Computed values

crystal; symmetry; case; functional; remark; result; measured
tetragonal CrHfPd6; #123; -; DFT-PBEsol; -; mean atomic volume 15 Å³/atom; -
tetragonal CuGa4Ir3La2; #115; biaxially strained by -1% in the (110) plane; DFT (r2SCAN); doubtful; energy difference ΔE with respect to the unstrained lattice 0.870 meV atom⁻¹; -
tetragonal Fe5IrSi2; #115; -; DFT (r2SCAN); -; "DOS near EF (about ±0.2 eV) 0.594 states/eV per atom; spin polarisation of the electronic states near the Fermi level -25.56 %; maximum site-projected spin moment 2.798 μ_B"; -
D022 NbAl3; I4/mmm; -1% biaxial strain in the (110) plane; DFT (r2SCAN); -; calculated energy band gap 0.0 eV; unstrained NbAl3 (tI8 (Al3Ti type), I4/mmm): band gap 0 eV (a metal, no gap)
Ta2WVTe8; P3m1; -; hybrid DFT (HSE06); -; calculated energy band gap 0.0 eV; -
Sn3TiSSe7; Cm; -; r2SCANh; -; calculated lowest direct bandgap 1.167 eV; -
triclinic CaCdMg2SeTe3; #1; -; DFT (r2SCAN); -; mean atomic volume 28 Å³/atom; -
cubic FeLuO6Sr2; #225; -; MACE-MPA-0 (machine-learned potential); not the ground state; "longitudinal wave velocity of the polycrystalline aggregate 5.705 km s⁻¹; transverse wave speed cT in a polycrystalline solid 3.158 km s⁻¹; Debye temperature (elastic) 442.6 K"; -
orthorhombic C2CuN3; #63; -; DFT (LDA); doubtful; hole conductivity effective mass (directional harmonic mean) 0.919 mₑ; -
monoclinic Nb3O8Sn; #3; -; DFT (LDA); -; DOS near EF (about ±0.4 eV) 0.397 states/eV per atom; -
TiNb2C2; P4/mbm; -; DFT (r2SCAN); -; "density 7.378 g/cm3; mean distance to the closest neighbouring atom 2.271 angstrom; length of lattice vector a 6.052 angstrom; cell parameter along the c axis 3.168 angstrom; mean C-site bond distance (CN = 9) 2.395 angstrom"; -
tetragonal AsMnMo; #131; -; hybrid DFT (HSE06); -; calculated energy band gap 0.0 eV; -
tetragonal HfNW2; #129; in the unit cell of HfTa2N; PET-OMAD-S (machine-learned potential); -; "polycrystalline shear modulus in the Voigt-Reuss-Hill approximation 109.5 GPa; VRH-averaged elastic modulus E 278.5 GPa; elastic stiffness c11 345.7 GPa; elastic stiffness c12 137.0 GPa; elastic stiffness c13 138.6 GPa; elastic stiffness c33 309.2 GPa"; -
tetragonal Au4Zr; #87; -; DFT (LDA); -; DOS near EF (about ±0.2 eV) 0.389 states/eV per atom; -
triclinic C6H11NSe5; #1; P = 6 GPa; HSE06+D3; -; "largest H–ligand distance in the first coordination shell 1.504 angstrom; volume change -22.02 %"; -
monoclinic Cu2Ga2S5Zn; #8; biaxially strained by -1.2% in the (010) plane; DFT-PBEsol; -; calculated energy band gap 0.5 eV; -
TaMoReSe6; Cm; -; rev-vdW-DF2; -; mean atomic volume 21 Å³/atom; -
tetragonal AlBLi2Se4; #82; -; OFR2; -; hole conductivity effective mass (directional harmonic mean) 0.480 mₑ; -
monoclinic AlI4O12Rb; #5; -; MACE-MPA-0 (machine-learned potential); without LO-TO splitting; ω_max(Γ) 785 1/cm; -
AgBC4N4; P-43m; -; r2SCAN+D4; doubtful; hole conductivity effective mass (directional harmonic mean) 4.447 mₑ; -
trigonal Hf2N3Na; #164; -; hybrid DFT (HSE06); -; enthalpy of formation -1.6 eV atom⁻¹; -
trigonal MoS6SnTi; #156; in the unit cell of SnZrMoS6; rVV10; -; calculated energy band gap 0.0 eV; -
triclinic Cd4Hf3O12Sn; #2; ε = +3% along [001], all other strain components zero; hybrid DFT (HSE06); -; calculated energy band gap 3.6 eV; -
cubic AlCoMnRh; #216; -; TM; -; magnetization M 1.0 μB/atom; -